Calculated properties

r2SCAN gives SrRhGa2 [Cmcm] a mean atoms-in-molecules (AIM) basin volume for Sr of 19.7 Å3, a mean atoms-in-molecules (AIM) basin volume for Rh of 23.2 Å3 and a mean atoms-in-molecules (AIM) basin volume for Ga of 21.0 Å3.

r2SCAN+rVV10 gives C7H6BNO3 [P21/c] a mean atoms-in-molecules (AIM) basin volume for C of 10.6 Å3, a mean atoms-in-molecules (AIM) basin volume for H of 4.7 Å3, a mean atoms-in-molecules (AIM) basin volume for B of 2.1 Å3, a mean atoms-in-molecules (AIM) basin volume for O of 16.8 Å3 and a mean atoms-in-molecules (AIM) basin volume for N of 12.3 Å3.

r2SCAN predicts that ZnInGaSn [F-43m] has a mean atoms-in-molecules (AIM) basin volume for Zn of 18.5 Å3, a mean atoms-in-molecules (AIM) basin volume for In of 23.1 Å3, a mean atoms-in-molecules (AIM) basin volume for Ga of 20.3 Å3 and a mean atoms-in-molecules (AIM) basin volume for Sn of 25.8 Å3.

r2SCAN gives Zr3Ag2Zn4 [P-3m1] a mean atoms-in-molecules (AIM) basin volume for Zr of 16.4 Å3, a mean atoms-in-molecules (AIM) basin volume for Ag of 19.4 Å3 and a mean atoms-in-molecules (AIM) basin volume for Zn of 17.4 Å3.

r2SCAN gives CoGaGe [P4/nmm] a mean atoms-in-molecules (AIM) basin volume for Co of 11.8 Å3, a mean atoms-in-molecules (AIM) basin volume for Ga of 13.9 Å3 and a mean atoms-in-molecules (AIM) basin volume for Ge of 16.9 Å3.

r2SCAN predicts that CsAmW2O8 [C2/c] has a mean atoms-in-molecules (AIM) basin volume for Cs of 29.2 Å3, a mean atoms-in-molecules (AIM) basin volume for Am of 17.5 Å3, a mean atoms-in-molecules (AIM) basin volume for W of 9.2 Å3 and a mean atoms-in-molecules (AIM) basin volume for O of 13.3 Å3.

r2SCAN gives LuCo6Ge6 [P6/mmm] a mean atoms-in-molecules (AIM) basin volume for Lu of 13.0 Å3, a mean atoms-in-molecules (AIM) basin volume for Co of 11.4 Å3 and a mean atoms-in-molecules (AIM) basin volume for Ge of 14.8 Å3.

r2SCAN predicts that VCo3Zn2 [Cmmm] has a mean atoms-in-molecules (AIM) basin volume for V of 9.4 Å3, a mean atoms-in-molecules (AIM) basin volume for Co of 12.5 Å3 and a mean atoms-in-molecules (AIM) basin volume for Zn of 11.5 Å3.

r2SCAN gives K2UTeO7 [P21/c] a mean atoms-in-molecules (AIM) basin volume for K of 19.5 Å3, a mean atoms-in-molecules (AIM) basin volume for U of 14.7 Å3, a mean atoms-in-molecules (AIM) basin volume for Te of 8.6 Å3 and a mean atoms-in-molecules (AIM) basin volume for O of 15.8 Å3.

r2SCAN gives Cu3PSe2S2 [Pmn21] a mean atoms-in-molecules (AIM) basin volume for Cu of 14.1 Å3, a mean atoms-in-molecules (AIM) basin volume for P of 14.0 Å3, a mean atoms-in-molecules (AIM) basin volume for Se of 24.8 Å3 and a mean atoms-in-molecules (AIM) basin volume for S of 21.9 Å3.

r2SCAN+rVV10 predicts that BaSrMgS3 [Pnma] has a mean atoms-in-molecules (AIM) basin volume for Ba of 25.9 Å3, a mean atoms-in-molecules (AIM) basin volume for Sr of 19.5 Å3, a mean atoms-in-molecules (AIM) basin volume for Mg of 6.2 Å3 and a mean atoms-in-molecules (AIM) basin volume for S of 34.2 Å3.

r2SCAN gives Ba5Mg4Ag4 [I4/m] a mean atoms-in-molecules (AIM) basin volume for Ba of 35.3 Å3, a mean atoms-in-molecules (AIM) basin volume for Mg of 15.9 Å3 and a mean atoms-in-molecules (AIM) basin volume for Ag of 46.2 Å3.

r2SCAN+rVV10 gives PtAuBi6 [R-3] a mean atoms-in-molecules (AIM) basin volume for Pt of 24.3 Å3, a mean atoms-in-molecules (AIM) basin volume for Au of 26.0 Å3 and a mean atoms-in-molecules (AIM) basin volume for Bi of 29.1 Å3.

r2SCAN gives Sc3Ni2Al7 [R-3m] a mean atoms-in-molecules (AIM) basin volume for Sc of 12.5 Å3, a mean atoms-in-molecules (AIM) basin volume for Ni of 27.0 Å3 and a mean atoms-in-molecules (AIM) basin volume for Al of 15.0 Å3.

r2SCAN+rVV10 gives KBiPo2 [R-3m] a mean atoms-in-molecules (AIM) basin volume for K of 23.4 Å3, a mean atoms-in-molecules (AIM) basin volume for Bi of 28.8 Å3 and a mean atoms-in-molecules (AIM) basin volume for Po of 51.8 Å3.

r2SCAN gives ordered Hf1.5Zr0.5Rh [P4mm] a mean atoms-in-molecules (AIM) basin volume for Hf of 16.6 Å3, a mean atoms-in-molecules (AIM) basin volume for Zr of 16.2 Å3 and a mean atoms-in-molecules (AIM) basin volume for Rh of 22.2 Å3.

r2SCAN+rVV10 predicts that Rb8CmO6 [P-1] has a mean atoms-in-molecules (AIM) basin volume for Rb of 25.3 Å3, an average Bader volume of Cm of 17.0 Å3 and a mean atoms-in-molecules (AIM) basin volume for O of 18.2 Å3.

r2SCAN+rVV10 predicts that LiTl2USe4 [P2/m] has a mean atoms-in-molecules (AIM) basin volume for Li of 4.0 Å3, a mean atoms-in-molecules (AIM) basin volume for Tl of 29.8 Å3, a mean atoms-in-molecules (AIM) basin volume for U of 19.9 Å3 and a mean atoms-in-molecules (AIM) basin volume for Se of 33.2 Å3.

r2SCAN gives K2Pt3US6 [Fmmm] a mean atoms-in-molecules (AIM) basin volume for K of 22.3 Å3, a mean atoms-in-molecules (AIM) basin volume for Pt of 21.5 Å3, a mean atoms-in-molecules (AIM) basin volume for U of 18.7 Å3 and a mean atoms-in-molecules (AIM) basin volume for S of 27.4 Å3.

r2SCAN predicts that Ca2IrPtZn [Imm2] has a mean atoms-in-molecules (AIM) basin volume for Ca of 13.6 Å3, a mean atoms-in-molecules (AIM) basin volume for Ir of 28.9 Å3, a mean atoms-in-molecules (AIM) basin volume for Pt of 28.7 Å3 and a mean atoms-in-molecules (AIM) basin volume for Zn of 17.6 Å3.

r2SCAN predicts that Hf2Ti3P2 [C2/m] has a mean atoms-in-molecules (AIM) basin volume for Hf of 17.2 Å3, a mean atoms-in-molecules (AIM) basin volume for Ti of 13.0 Å3 and a mean atoms-in-molecules (AIM) basin volume for P of 21.1 Å3.

r2SCAN gives ZrCuAu2 [Pmmn] a mean atoms-in-molecules (AIM) basin volume for Zr of 12.9 Å3, a mean atoms-in-molecules (AIM) basin volume for Cu of 13.3 Å3 and a mean atoms-in-molecules (AIM) basin volume for Au of 21.1 Å3.

r2SCAN predicts that Bi3In5S12 [C2/m] has a mean atoms-in-molecules (AIM) basin volume for Bi of 22.6 Å3, a mean atoms-in-molecules (AIM) basin volume for In of 15.4 Å3 and a mean atoms-in-molecules (AIM) basin volume for S of 26.9 Å3.

r2SCAN predicts that BaRuInGa2 [P4/mmm] has a mean atoms-in-molecules (AIM) basin volume for Ba of 28.2 Å3, a mean atoms-in-molecules (AIM) basin volume for Ru of 22.4 Å3, a mean atoms-in-molecules (AIM) basin volume for In of 26.1 Å3 and a mean atoms-in-molecules (AIM) basin volume for Ga of 22.4 Å3.